Computed values

RbCdIrCl6 (C2)
functional: hybrid DFT (HSE06)
calculated E_gap: 3.85 eV

InTi4C2P (P-6m2), Ta(Ti) (site 2 of 2), 1-in-16 replacement
functional: vdW-DF3-opt1
remark: doubtful: it includes the strain energy of another functional's geometry
substitution energy E_sub: 0.27 eV

Mo5V4 (C2/m), (110)-oriented surface, 3.7-Å-thick slab
functional: DFT (r2SCAN)
mean nearest-neighbour distance: 2.365 angstrom
separation of the film's two opposite outermost atomic planes: 2.205 angstrom
shortest interatomic distance: 2.233 angstrom

Al4Te5S (Cm)
functional: PBE0
remark: doubtful: it includes the strain energy of another functional's geometry
alloy formation enthalpy from the I41md parent compounds Al2S3 and Al2Te3: 0.258 meV atom⁻¹

NiPd2Pt2Fe5 (P4mm), (110)-oriented surface, 7.5-Å-thick slab
functional: DFT-PBEsol
work function: 4.87 eV

TaCo2Cu (Fm-3m), Nb substituting for Ta, 1 in 8
functional: MACE-MPA-0 (machine-learned potential)
substitution energy E_sub: 0.16 eV

Lu2CAt2 (P-3m1), nanosheet, 3-layer
functional: HSE06+D3
ionization potential (IP): 4.68 eV

TiNaCs2Cl6 (Fm-3m)
functional: DFT (r2SCAN)
remark: doubtful: the run may have ended in a false, metastable or unconverged electronic or spin state
DOS within ~0.2 eV of EF: 0.769 states/eV per atom
spin polarization near the Fermi level: 100 %

AlGaMgO4 (Cm), Zn(Al) (6-fold site), 1-in-8 replacement
functional: WC
remark: doubtful: it includes the strain energy of another functional's geometry
substitution energy E_sub: 5.72 eV

Cu3Ag2Pt (R3m)
functional: EAM (force field)
K0: 134 GPa

Ga2Co3Fe (P4/mmm)
functional: DFT-PBEsol
remark: without LO-TO splitting
ω_max(Γ): 290 cm-1

Ba5Nb4O15 (P-3m1), Sc substituting for Ba (site 3 of 3), 1 in 5
functional: MACE-MPA-0 (machine-learned potential)
substitution energy E_sub: -0.21 eV

gadolinium sulfofluoride (P4/nmm), V(F)^×, 24-atom supercell
functional: DD-r²SCANH
remark: doubtful
maximum site-projected spin moment: 6.806 μB

SiTeI (C2/m), Se(Te), dopant: Se, 16.7%
functional: DD-r²SCANH
calculated widest gap in the density of states around EF: 2.218 eV
calculated energy gap between occupied and unoccupied states: 2.218 eV

ZnTiSc2N (P4/mmm), Ti(Zn)^×, 30-atom host supercell, chemical potentials taken from the elemental phases
functional: BLYP
remark: doubtful: it includes the strain energy of another functional's geometry
E_form: 2.05 eV

PtZrGe (Pnma)
functional: DFT-PBEsol
remark: doubtful: the average over energy may be far from the value at the Fermi level itself, and can even change the other way
DOS within ~0.4 eV of EF: 0.288 states/eV per atom